DFT results

A Ga atom (bonded to 4 O; 3.36 Å from the defect) at interstitial H (charge +1; as a hydroxyl; nearest metals Zn at 2.4 Å, Zn at 2.5 Å, Zn at 2.7 Å, In at 3.1 Å and Ga at 3.4 Å) in amorphous InGaZnO4 of low density (5.53 g/cm³) was studied in r2SCAN (remark: such values missed their lab check; a learned potential made the glass; includes a lasting rearrangement of the glass), where its ⁷¹Ga quadrupolar coupling constant C_Q equals -19.4 MHz and its EFG asymmetry parameter η equals 0.22.